{"formula": "ZnPSeS2", "sg": "C2/m", "xc": "DD-PBE0", "theoretical bandgap [eV]": 2.9}
{"formula": "AgCuMgSiTe4", "sg": "I-4", "xc": "HSE06", "theoretical bandgap [eV]": 1.5}
{"formula": "Mg3Zn2Se2Te3", "sg": "R3m", "xc": "PBE0", "theoretical bandgap [eV]": 2.5}
{"formula": "Fr2PdH6", "sg": "Fm-3m", "case": "at 4 GPa", "xc": "HSE06", "theoretical bandgap [eV]": 4.1}
{"formula": "magnesium carbide (Mg2C3)", "sg": "C2/m", "case": "(100) biaxial strain, ε∥ = +3%, ε⊥ = 0", "xc": "TASK", "theoretical bandgap [eV]": 1.9}
{"formula": "ordered Ta0.25Nb0.75Mo", "sg": "Pmmm", "case": "-0.8% uniaxial deformation along [010]", "xc": "LDA", "theoretical bandgap [eV]": 0.0}
{"formula": "cobalt nitride (Co8N)", "sg": "Fm-3m", "case": "sheared by +1.5% between the [001] and [110] axes", "xc": "r2SCAN", "theoretical bandgap [eV]": 0.0}
{"formula": "Pt4Ag intermetallic", "sg": "R-3m", "xc": "HISS", "theoretical bandgap [eV]": 0.0}
{"formula": "CsKRb2Li4Te4", "sg": "I4mm", "case": "(001) biaxial strain, ε = +1.5%", "xc": "PBEsol", "theoretical bandgap [eV]": 2.3}
{"formula": "tI16-B2CO", "case": "pressurized to 2.5 GPa", "xc": "DD-RSH-CAM", "theoretical bandgap [eV]": 5.1}
{"formula": "copper tantalum vanadium sulfide (Cu6TaVS8)", "sg": "P-4m2", "xc": "HSE06", "theoretical bandgap [eV]": 2.2}
{"formula": "Nb2TiMo2 intermetallic", "sg": "I4/mmm", "xc": "HSE03", "theoretical bandgap [eV]": 0.0}